DFT results

Formula, Space group, Case, Method, Result
Hf2Cr3CN4, "R-3m, rhombohedral", -, SevenNet-l3i5 (machine-learned potential), C44 109.8 GPa; Poisson's ratio (Hill) 0.345; vL (polycrystal) 6.630 km/s; polycrystalline shear wave velocity 3.227 km/s; Debye temperature from elastic constants 498.1 K
In2AlN3, "I-4m2, tetragonal", -, MACE-MPA-0 (machine-learned potential), C44 85.03 GPa
Fe2CoNi, "R3m, rhombohedral", -, EAM (force field), C44 40.60 GPa; Poisson's ratio (Hill) 0.354; vL (polycrystal) 4.876 km/s; polycrystalline shear wave velocity 2.319 km/s; Debye temperature from elastic constants 345.8 K
Co2PdNi, "P-6m2, hexagonal", -, EAM (force field), C44 56.27 GPa; Poisson's ratio (Hill) 0.343; vL (polycrystal) 5.130 km/s; polycrystalline shear wave velocity 2.509 km/s; Debye temperature from elastic constants 364.6 K
GaAl2B3N6, P3m1, -, SevenNet-l3i5 (machine-learned potential), C44 94.22 GPa; Poisson's ratio (Hill) 0.364; Vickers hardness (empirical model) 10.06 GPa; vL (polycrystal) 8.914 km/s; polycrystalline shear wave velocity 4.119 km/s; Debye temperature from elastic constants 677.9 K
ordered AlP0.5As0.5, "R3m, rhombohedral", keeping the Ga2PAs lattice, GFN1-xTB (tight binding), C44 26.96 GPa; Poisson's ratio (Hill) 0.230; vL (polycrystal) 5.482 km/s; polycrystalline shear wave velocity 3.248 km/s; Debye temperature from elastic constants 375.7 K
HfTa2WC4, "R3m, rhombohedral", -, MACE-MPA-0 (machine-learned potential), C44 230.2 GPa; Poisson's ratio (Hill) 0.268; vL (polycrystal) 6.609 km/s; polycrystalline shear wave velocity 3.723 km/s; Debye temperature from elastic constants 550.6 K
BaSrHfSnO6, P4/nmm, -, SevenNet-0 (machine-learned potential), C44 81.64 GPa
CsSn2PCl6, "P4/mmm, tetragonal", -, PET-OMAD-S (machine-learned potential), C44 4.32 GPa
Fe4Mn, I4/mmm, -, PET-OMat-S (machine-learned potential), C44 112.3 GPa; Poisson's ratio (Hill) 0.288; vL (polycrystal) 5.775 km/s; polycrystalline shear wave velocity 3.151 km/s; Debye temperature from elastic constants 467.0 K
Co2PdSi6, "I4/mmm, tetragonal", -, SevenNet-0 (machine-learned potential), C44 13.32 GPa
NaLi2CuHfSe4, "P-42m, tetragonal", -, PET-OMat-S (machine-learned potential), C44 5.33 GPa
CuPt-ordered Ga2PAs, R3m, -, PET-OMat-S (machine-learned potential), C44 38.34 GPa; Poisson's ratio (Hill) 0.233; Vickers hardness (empirical model) 6.454 GPa; vL (polycrystal) 5.184 km/s; polycrystalline shear wave velocity 3.059 km/s; Debye temperature from elastic constants 358.5 K
Hf3V2N5, "R-3m, rhombohedral", -, MACE-MPA-0 (machine-learned potential), C44 118.1 GPa; Poisson's ratio (Hill) 0.294; vL (polycrystal) 5.955 km/s; polycrystalline shear wave velocity 3.215 km/s; Debye temperature from elastic constants 486.8 K
ordered ZnSe0.5Te0.5, "P3m1, trigonal", -, Stillinger-Weber (force field), C44 28.31 GPa; Poisson's ratio (Hill) 0.316; vL (polycrystal) 4.722 km/s; polycrystalline shear wave velocity 2.448 km/s; Debye temperature from elastic constants 276.6 K
Ga2CS, "P3m1, trigonal", -, PET-OMAD-S (machine-learned potential), C44 35.80 GPa; Poisson's ratio (Hill) 0.243; vL (polycrystal) 5.829 km/s; polycrystalline shear wave velocity 3.397 km/s; Debye temperature from elastic constants 447.0 K